First-principles data

Si2CN4 (Aea2), Mg on C's site by HSE06 (remark: the host's gap may be too narrow) => (3+/2+) charge transition level above the VBM 1.62 eV, (3+/2+) charge transition level below the CBM 4.17 eV, (2+/1+) charge transition level above the VBM 2.42 eV, (2+/1+) charge transition level below the CBM 3.37 eV, (1-/2-) charge transition level above the VBM 3.35 eV, (1-/2-) charge transition level below the CBM 2.43 eV
orthorhombic antimony trisulfide, As in an interstitial position by r2SCAN+rVV10 with HSE06 band edges (remark: a lower state may be missing; a charge may not be stable; an unsure finite-size correction) => (5+/3+) charge transition level above the VBM 0.19 eV, (5+/3+) charge transition level below the CBM 1.64 eV
alpha-gallium nitride, H in an interstitial position adjacent to substitutional Si on the Ga site, M_tot = 1 μ_B at q = +1, M_tot = 0 μ_B at q = 0 by HISS (remark: one charge is never the lowest (negative U); the pair isn't bound at some charges; this method missed its lab check) => (1+/0) charge transition level above the VBM 1.67 eV, (1+/0) charge transition level below the CBM 2.39 eV
zinc-blende InP (F-43m), Mn on In's site, in its lowest form at each charge by DD-r2SCAN => (0/1-) charge transition level above the VBM 0.23 eV, pressure coefficient of the energy separation from the VBM up to the (0/-1) level 10 meV/GPa, pressure coefficient of E_C − ε(0/-1) 77 meV/GPa; vs experiment: InP (F-43m): defect level above the valence band 230 meV (for Mn, acceptor)
3R-molybdenum disulfide (R3m), substitutional Ag on the Mo site by r2SCAN+rVV10 with HSE06 band edges (remark: less sure for a partly filled d or f shell; a charge may not be stable) => (1+/0) charge transition level above the VBM 0.01 eV, (1+/0) charge transition level below the CBM 1.41 eV
monoclinic hafnium oxide, substitutional W on the Hf site adjacent to substitutional Si on the Hf site, M_tot = 1 μ_B at q = +1, M_tot = 2 μ_B at q = 0, metastable state at q = 0 by HSE06 => (1+/0) charge transition level above the VBM 3.99 eV, (1+/0) charge transition level below the CBM 1.73 eV
alpha-alumina (R-3c), substitutional Hg on the Al site, M_tot = 1 μ_B at q = 0, M_tot = 0 μ_B at q = -1 by HISS (remark: this method missed its lab check) => (0/1-) charge transition level above the VBM 2.23 eV, (0/1-) charge transition level below the CBM 7.22 eV
wurtzite aluminum nitride, substitutional Li on the Al site adjacent to substitutional Li on the Al site, energetically preferred configuration in each charge state by HSE06 (remark: the pair may not be bound; not checked against measurements) => (2-/3-) charge transition level above the VBM 2.19 eV, pressure coefficient of the energy separation from the VBM up to the (-2/-3) level 3 meV/GPa, pressure coefficient of E_C − ε(-2/-3) 41 meV/GPa
BN (boron nitride) (F-43m), N antisite on the B site, M_tot = 0 μ_B at q = 0, M_tot = 1 μ_B at q = -1 by DD-r2SCAN => (0/1-) charge transition level above the VBM 5.08 eV, (0/1-) charge transition level below the CBM 1.60 eV
hexagonal La2O3 (P-3m1), F on O's site next to Sr on La's site, in its lowest form at each charge by HSE06 (remark: the pair may not be bound; its two charges lie on unlike sites or axes; not checked against measurements) => (0/2-) charge transition level above the VBM 5.17 eV, pressure coefficient of the energy separation from the VBM up to the (0/-2) level 12 meV/GPa, pressure coefficient of E_C − ε(0/-2) -7 meV/GPa
ordered Hf0.5Zr0.5O2 (Pc), substitutional Rh on the Hf site, M_tot = 0 μ_B at q = -1, M_tot = 1 μ_B at q = -2 by HISS (remark: this method missed its lab check) => (1-/2-) charge transition level above the VBM 4.05 eV, (1-/2-) charge transition level below the CBM 2.45 eV
Aurivillius-phase SrBi2Ta2O9 (Cmc21), interstitial Pt by G0W0@r2SCAN + r2SCAN relaxation energies (remark: a lower state may be missing; spin-orbit coupling matters here, and is left out; less sure for a partly filled d or f shell; the host's gap is unsure; not converged with the cell's size; not checked against measurements) => (4+/2+) charge transition level above the VBM 1.28 eV
ZB gallium arsenide, substitutional Sb on the Ga site, energetically preferred configuration in each charge state by r²SCAN => (2+/1+) charge transition level above the VBM 0.47 eV, pressure coefficient of the energy separation from the VBM up to the (+2/+1) level 11 meV/GPa, pressure coefficient of E_C − ε(+2/+1) 100 meV/GPa
InGaZnO4 (IGZO) (P2/m), Ga monovacancy adjacent to substitutional Hf on the In site, cations ordered, In site, first shell of 6 O with mean distance 2.19 Å, m_tot = 3 μB at q = +3 and 2 μB at q = +2 by r²SCAN (remark: the same atoms are lower as another defect; the spin is unsure; one charge would lose its carrier to a band; this method missed its lab check) => (3+/2+) charge transition level above the VBM -0.21 eV, (3+/2+) charge transition level below the CBM 2.00 eV
α-arsenic triselenide, Co in an interstitial position by HSE06 (remark: a lower state may be missing; less sure for a partly filled d or f shell; this method missed its lab check) => (2+/1+) charge transition level above the VBM 0.56 eV, (2+/1+) charge transition level below the CBM 1.48 eV, (1+/0) charge transition level above the VBM 1.64 eV, (1+/0) charge transition level below the CBM 0.40 eV
3C-silicon carbide (F-43m), substitutional Cl on the C site, M_tot = 1 μ_B at q = +2, M_tot = 0 μ_B at q = +1 by r²SCAN (remark: this method missed its lab check) => (2+/1+) charge transition level above the VBM 1.30 eV, (2+/1+) charge transition level below the CBM 0.42 eV
antimonselite (antimony selenide), substitutional Pt on the Sb site, Wyckoff 4c, CN = 6 (Se), d_avg = 2.95 Å by r2SCAN+rVV10 with HSE06 band edges (remark: spin-orbit coupling matters here, and is left out; less sure for a partly filled d or f shell; a charge may not be stable) => (3+/1+) charge transition level above the VBM 0.27 eV, (3+/1+) charge transition level below the CBM 1.14 eV, (1-/3-) charge transition level above the VBM 1.20 eV, (1-/3-) charge transition level below the CBM 0.21 eV
diamond cubic Si (Fd-3m), Al on Si's site next to Se on Si's site, net spin 0 μB at charge +1 and 1 μB at charge 0 by HISS (remark: this method missed its lab check) => (1+/0) charge transition level above the VBM 1.21 eV, (1+/0) charge transition level below the CBM 0.21 eV
ordered AlSb0.75As0.25 (P-43m), W in an interstitial position, alloy with an ordered atomic arrangement by G0W0@r2SCAN + r2SCAN+rVV10 relaxation energies (remark: a lower state may be missing; spin-orbit coupling matters here, and is left out; less sure for a partly filled d or f shell; not converged with the cell's size; not checked against measurements) => (1+/0) charge transition level above the VBM 0.85 eV
rhombohedral YOF (R-3m), Se on O's site by G0W0@r2SCAN + r2SCAN relaxation energies (remark: the carriers may be the host's own; a charge may not be stable; the host's gap may be too narrow; the carriers probably lie mostly on the host's atoms; not converged with the cell's size; not checked against measurements) => (0/1-) charge transition level above the VBM 6.75 eV
ZrO2 (zirconia) (Pca21), substitutional Er on the Zr site by HSE06 (remark: the host's gap may be too narrow; not checked against measurements; 4f levels left out) => (1+/1-) charge transition level above the VBM 0.85 eV
quartz (silica) (P3221), substitutional S on the O site adjacent to substitutional P on the Si site, energetically preferred configuration in each charge state by DD-r2SCAN (remark: not checked against measurements) => (1+/1-) charge transition level above the VBM 7.51 eV, pressure coefficient of the energy separation from the VBM up to the (+1/-1) level 93 meV/GPa, pressure coefficient of E_C − ε(+1/-1) 36 meV/GPa
cubic yttrium oxide, substitutional K on the Y site, site 8a, first coordination shell 6 × O, average site–O distance 2.28 Å by DD-RSH-CAM (remark: the host's gap may be too wide) => (2+/1+) charge transition level above the VBM 1.47 eV, (1+/0) charge transition level above the VBM 2.00 eV, (1+/0) charge transition level below the CBM 5.08 eV
rhombohedral barium titanate, substitutional Na on the Ba site by DD-RSH-CAM (remark: this method missed its lab check) => (3+/1+) charge transition level above the VBM 1.41 eV, (3+/1+) charge transition level below the CBM 3.78 eV, (1+/1-) charge transition level above the VBM 1.47 eV, (1+/1-) charge transition level below the CBM 3.72 eV